Calculated properties

## bare (1̄11) surface of the monoclinic polymorph of HfO₂, ordered monolayer of the carboxylic acid C12H22O2 (R-COOH → RCOO* + H*, R = undec-10-enyl, H* on a surface anion), molecules packed at 2.29 per nm², 1 to a cell
BEEF-vdW on rev-vdW-DF2 geometries results
remark: this kind of calculation missed its lab check; such changes were mostly too negative
work function change upon coating (vacuum level shift, no band bending): -1.27 eV

## bare Mo(110), ordered monolayer of the sulfonic acid C4H10O3S (R-SO3H → RSO3* + ½ H2, R = butyl), 4.09 molecules per nm², 2 per cell
rev-vdW-DF2 results
remark: this kind of calculation missed its lab check; such changes were mostly too negative
work function shift relative to the uncoated surface: -2.94 eV

## bare Cu(111) substrate, ordered monolayer of the thiol C6HF5S (R-SH → RS* + ½ H2, R = pentafluorophenyl), molecules packed at 2.6 per nm², 1 to a cell
rev-vdW-DF2 results
remark: this kind of calculation missed its lab check; without the metal adatoms that real thiolates bind; such changes were mostly too negative
work function shift relative to the uncoated surface: 0.13 eV

## bare anatase TiO2(101), ordered monolayer of the amine C6H7N (R-NH2 → RNH2*, R = phenyl), 5.17 molecules per nm², 2 per cell
optB88-vdW on rev-vdW-DF2 geometries results
remark: this kind of calculation missed its lab check; such changes were mostly too negative
work function change upon coating (vacuum level shift, no band bending): -2.35 eV

## clean alpha-Al₂O₃ (0001), ordered monolayer of the thiol C6H6S (R-SH → RS* + H*, R = phenyl, H* on a surface anion), molecules packed at 5.11 per nm², 2 to a cell
r2SCAN+rVV10 on rev-vdW-DF2 geometries results
remark: this kind of calculation missed its lab check; such changes were mostly too negative
work function change upon coating (vacuum level shift, no band bending): 0.60 eV

## bare W(110) substrate, ordered monolayer of the sulfonic acid C6H6O3S (R-SO3H → RSO3* + ½ H2, R = phenyl), molecules packed at 3.54 per nm², 1 to a cell
r2SCAN+rVV10 on rev-vdW-DF2 geometries results
remark: this kind of calculation missed its lab check; such changes were mostly too negative
work function shift relative to the uncoated surface: -3.34 eV

## bare Ru(0001) substrate, ordered monolayer of the carboxylic acid C13H10O2 (R-COOH → RCOO* + ½ H2, R = biphenyl-4-yl), molecules packed at 3.97 per nm², 2 to a cell
BEEF-vdW on rev-vdW-DF2 geometries results
remark: this kind of calculation missed its lab check; such changes were mostly too negative
work function shift relative to the uncoated surface: -1.65 eV